Computed values

takedaite (calcium orthoborate), Ca self-interstitial by r2SCAN with HSE06 band edges (remark: further charges may be stable) -> ZPL (h⁺ capture at q = 0) 4.86 eV, Franck-Condon shift dFC for capture of a hole by a center of charge 0 2.32 eV, average phonon energy ⟨ħω⟩ for hole trapping at a defect of charge 0 88 meV, lower-bound estimate of the Huang–Rhys parameter S for hole trapping in charge state 0 26.4, classical energy barrier for hole capture by multiphonon emission at charge 0 0.69 eV, emission maximum assuming radiative hole capture by a center of charge 0 2.54 eV
NaPr(SeO4)2 (space group P-1, #2), missing Pr atom by r2SCAN with HSE06 band edges -> zero-phonon line for electron capture in charge state -2 2.89 eV, reorganization energy for electron capture by the q = -2 defect 1.39 eV, average vibrational quantum for electron capture by a centre of charge -2 72 meV, HR factor S, lower limit (e⁻ capture, charge state -2) 19.3, classical barrier for electron capture by multiphonon emission at a center of charge -2 0.40 eV, emission peak energy for radiative electron capture in charge state -2 1.50 eV